ScInN2 (R-3m), +3% uniaxial strain along [0001], other dimensions held by PET-MAD-S 1.6 (machine-learned potential) → strain energy 12.80 meV atom⁻¹, uniaxial stress (tension positive) 11.18 GPa
LiLaAg2 (P4/mmm), +1.6% [110] uniaxial strain, lateral dimensions fixed by PET-OMAD-S (machine-learned potential) → strain energy 0.967 meV atom⁻¹, uniaxial stress (tension positive) 0.830 GPa
Si5Ge3 (P-43m), uniaxial strain ε = -2.25% along [110] by DFT-PBEsol → strain energy 5.098 meV atom⁻¹, uniaxial stress (tension positive) -3.462 GPa
GST124 (R3m), shear strain of +5.4% between the [1-100] and [11-20] directions by rev-vdW-DF2 → strain energy 8.026 meV atom⁻¹, stress in shear 1.471 GPa
zinc-blende InP (F-43m), +3% biaxial strain in the (001) plane, other dimensions held by Vashishta (force field) → strain energy 20.30 meV atom⁻¹, mean in-plane stress (negative in compression) 3.776 GPa
Ga2NP (Cm), +0.5% uniaxial strain along [001] by DFT-PBEsol → strain energy 0.149 meV atom⁻¹, uniaxial stress (tension positive) 0.871 GPa
AuTe2I (Pmma), -3% (001) biaxial strain by SevenNet-l3i5 (machine-learned potential) → strain energy 4.851 meV atom⁻¹, mean in-plane stress (negative in compression) -0.767 GPa
LiNbO3-type manganese metastannate, -1% (0001) biaxial strain by SevenNet-l3i5 (machine-learned potential) → strain energy 2.086 meV atom⁻¹, mean in-plane stress (negative in compression) -2.721 GPa
Mg4CuO5 (I4/mmm), +2% (001) biaxial strain by PET-OMat-S (machine-learned potential) → strain energy 5.634 meV atom⁻¹, mean in-plane stress (negative in compression) 4.582 GPa
Ag2In2SSe3 (C2), -2.25% [100] uniaxial strain, lateral dimensions fixed by PET-MAD-S 1.6 (machine-learned potential) → strain energy 2.740 meV atom⁻¹, uniaxial stress (tension positive) -1.420 GPa
GaAlNP (P3m1), -1% (0001) biaxial strain by DFT-PBE → strain energy 2.430 meV atom⁻¹, mean in-plane stress (negative in compression) -2.425 GPa
MnVCS (P3m1), (0001) biaxial strain, ε∥ = +2.4%, ε⊥ = 0 by PET-OMat-S (machine-learned potential) → strain energy 15.46 meV atom⁻¹, mean in-plane stress (negative in compression) 8.742 GPa
3C-silicon carbide, +0.5% (001) biaxial strain by GFN1-xTB (tight binding) → strain energy 0.614 meV atom⁻¹, mean in-plane stress (negative in compression) 1.740 GPa
Ni2InSn (Fm-3m), +2% biaxial strain in the (001) plane by PET-OMat-S (machine-learned potential) → strain energy 3.739 meV atom⁻¹, mean in-plane stress (negative in compression) 1.921 GPa
Sn3STe2 (P-3m1), +1% uniaxial strain along [0001] by DFT-PBEsol → strain energy 0.392 meV atom⁻¹, uniaxial stress (tension positive) 0.454 GPa
CoZn (P-6m2), +2.25% (0001) biaxial strain by CHGNet 0.3.0 (machine-learned potential) → strain energy 8.147 meV atom⁻¹, mean in-plane stress (negative in compression) 4.293 GPa
In6Se5S, isolated sheet, uniaxial strain of +1% parallel to the shortest primitive vector by r2SCAN+D3(BJ) → strain energy 0.583 meV atom⁻¹, uniaxial stress (tension positive) 0.536 N/m
ZrSi2N4 (R3m), (0001) biaxial strain, ε∥ = +3.6%, ε⊥ = 0 by GFN1-xTB (tight binding) (remark: doubtful: it relaxed to a cell whose proportions differ from the given one's by over 8%) → strain energy 33.30 meV atom⁻¹, mean in-plane stress (negative in compression) 13.48 GPa
LiBeAs (P4/nmm), (110) biaxial strain, ε∥ = +2.25%, ε⊥ = 0 by SevenNet-0 (machine-learned potential) → strain energy 3.606 meV atom⁻¹, mean in-plane stress (negative in compression) 1.690 GPa
Ga7AlAs8 (Cm), +2% (100) biaxial strain by DFT-PBE → strain energy 8.109 meV atom⁻¹, mean in-plane stress (negative in compression) 2.603 GPa
HfWO5 (Pm), +3% biaxial strain in the (100) plane by PET-OMat-S (machine-learned potential) (remark: doubtful) → strain energy 17.03 meV atom⁻¹, mean in-plane stress (negative in compression) 5.268 GPa
CdSnTe2 (Cmmm), shear strain of +1.5% between the [010] and [001] directions by DFT (LDA) → strain energy 0.337 meV atom⁻¹, stress in shear 0.255 GPa
SnGeTe2 (R-3m), +2.25% shear strain between [1-100] and [0001] by PET-OMAD-S (machine-learned potential) → strain energy 2.225 meV atom⁻¹, stress in shear 1.117 GPa
chalcopyrite silver gallium sulfide (I-42d), (001) biaxial strain, ε∥ = +3%, ε⊥ = 0 by PBE+D3 → strain energy 16.11 meV atom⁻¹, mean in-plane stress (negative in compression) 3.910 GPa